First-principles data

Compound, Symmetry, measured, Theory, Remark, Result
SrY2NiO5, No. 33, -, r2SCAN+U, -, volume per atom 13.2 A^3/atom
beta-vanadia, -, V2O5 (Pmmn): formation enthalpy -1551.3 kJ/mol (298 K), r2SCAN+U+rVV10, -, E_form -2.26 eV/atom
CuSc2O3(TeO3), No. 7, -, r2SCAN+rVV10, the magnetic order is undecided, magnetization M 0.00 μB per atom
Al3SbO6, P-3, -, r2SCAN+rVV10, -, mass density 4.45 g/cm³; E_hull (compound itself excluded from the hull) 15 meV atom⁻¹; energy of cohesion 5.99 eV/atom